DFT results

compound & symmetry & case & method & remark & result \\
\hline
Hf4S4SeTe3 & P1 & - & optB88-vdW & doubtful: the average over energy may be far from the value at the Fermi level itself, and can even change the other way & density of states within about 0.4 eV of the Fermi level 0.192 states/eV per atom \\
VMo & Pm-3m & (110) face, film thickness 10.7 Å & DFT-LDA & doubtful: it includes the strain energy of another functional's geometry & surface energy 3.24 J/m2 \\
Pt₂Ni₃Cu₅ & P-6m2 & Pt-site Au (AuPt), 16.7% Au doping & DFT (PBEsol) & - & lattice constant a 2.599 Å; lattice constant c 20.74 Å; mean distance from the doped site to its 12 nearest neighbours 2.654 Å; change in volume per atom 0.618 % \\
Lu₂Zr₂O₇ & C2/m & (010) face, film thickness 9.2 Å & EV93 & - & calculated smallest direct gap 3.540 eV \\